Calculated properties

α-cristobalite SiO₂(101) with a single-silanol surface concentration of 4.9 × 10¹⁴ cm⁻², reaction O-SiI3* + NH3 → O-SiI2(NH2)* + HI (co-reactant's ligand exchange; following O-H* + SiI4 → O-SiI3* + HI; the grafted Si is bonded to one O of the surface), A_cell = 1.63 nm²
functional: r2SCAN+rVV10
d(Si–N) of the new bond in the product: 1.71 Å
d(H–O) of the new bond in the product: 0.98 Å